Formula  System  Functional  Shortest Zn-Ni distance [Å]  Shortest Zn-Al distance [Å]  Expansion normal to the boundary, relative to the clean one [Å]
Zn substituting for Ni at the Σ3 (112)[11̄0] symmetric tilt grain boundary in CsCl-type NiAl  solute coverage of 2.49 nm⁻²  DFT-r2SCAN  2.42  2.52  0.06